compound, space group, functional, result, experimental value
F4 K1 Mn1, P2₁/c, GGA-PBE, maximum on-site magnetic moment 3.14 μ_B; saturation magnetisation μ_0M_s 0.50 T; E(lowest non-FM order) − E(FM) 0.0 meV per magnetic atom, "F4 K1 Mn1 (phase not stated): ordered moment = 2.83 μB (for Mn, 1.5 K, neutron powder diffraction)"
Al2 Ca1 Se4, R3̄m, r²SCAN, electronic contribution to the dielectric constant from r2SCAN 5.12, -